First-principles data

BeV4N5 (R3m) / r2SCAN / energy of formation -1.2 eV/atom
Cs4MoO4(O2) (C2) / r2SCAN / density 4.09 g/cm³ / energy above competing phases 64 meV/atom / cohesive energy 4.12 eV/atom
EuO (Fm-3m) / PBE / density 8.60 g/cm³ / cohesive energy 5.32 eV/atom / states at Fermi level 0.62 per eV per atom; vs expt.: density = 8122 kg/m³ (B1 (NaCl))
CoO (F-43m) / r²SCAN+U / energy of formation -1.2 eV/atom; vs expt.: CoO (cubic, Fm-3m): formation enthalpy = -239.3 kJ/mol, or -1.24 eV/atom (298 K)
wurtz-stannite Li2CdSnS4 / HSE06 / theoretical least direct gap 3.10 eV; vs expt.: band gap = 3.26 eV (orthorhombic)
SrTiTeO6 (P312) / r2SCAN / energy of formation -2.5 eV/atom
mercuric oxide (P4122) / HSE06 / theoretical band gap 2.7 eV; vs expt.: HgO (Pnma): band gap = 2.19 eV (photoconductivity)
Pt2SeS (P-4m2) / r2SCAN / net moment 0.0 μB/atom